Within PBE0-D3(BJ), gaseous GaCl2(dmae) (dmae: 2-dimethylaminoethoxo) is found to have a permanent electric dipole moment of 6.81 D, a HOMO energy, E<sub>HOMO</sub> of -7.64 eV, a computed HOMO–LUMO gap of 7.10 eV, a ZPE correction to the electronic energy of 390.9 kJ/mol, an absolute entropy at 298 K (standard state) of 445 J/(mol K) and a harmonic ν̃ of the most intense IR band of 1144 cm⁻¹.

Within scalar-relativistic r²SCAN, an isolated pair of neutral Ga and Ge atoms (lowest electronic state found, positive if the Ge end is positive) is found to have an electric dipole moment μ(r = 2 Å) of -0.36 D and an electric dipole moment μ(r = 2.2 Å) of -0.62 D.

the H–Ca pair (neutral atoms, isolated) (lowest electronic state found, positive when Ca carries the partial positive charge) was studied in scalar-relativistic r²SCAN, where its electric dipole moment μ(r = 0.05 Å) equals 0.41 D, its electric dipole moment μ(r = 0.07 Å) equals 0.62 D, its electric dipole moment μ(r = 0.1 Å) equals 0.73 D, its electric dipole moment μ(r = 0.125 Å) equals 0.44 D, its electric dipole moment μ(r = 0.15 Å) equals 0.90 D and its electric dipole moment μ(r = 0.2 Å) equals 0.82 D.

Within ωB97X-D3(BJ), gaseous Hf(Si(OSiH3)3)I3 is found to have a net dipole moment of 3.09 D.

gaseous AlH(SMe) (name: hydrido(methanethiolato)aluminium) was studied in ωB97M-V without VV10//ωB97X-D3(BJ), where its net dipole moment equals 1.92 D.

Within ωB97M-V without VV10//ωB97X-D3(BJ), gaseous GaMeI2 (name: diiodo(methyl)gallium) is found to have a net dipole moment of 2.12 D.

gaseous CuCp(SMe2) was studied in PBE0-D3(BJ), where its permanent electric dipole moment equals 4.89 D, its HOMO energy, E<sub>HOMO</sub> equals -5.31 eV, its computed HOMO–LUMO gap equals 4.88 eV, its ZPE correction to the electronic energy equals 421.2 kJ/mol, its absolute entropy at 298 K (standard state) equals 445 J/(mol K) and its harmonic ν̃ of the most intense IR band equals 783 cm⁻¹.

Within ωB97X-D3(BJ), gaseous RhH2(MeCp) is found to have a net dipole moment of 2.44 D.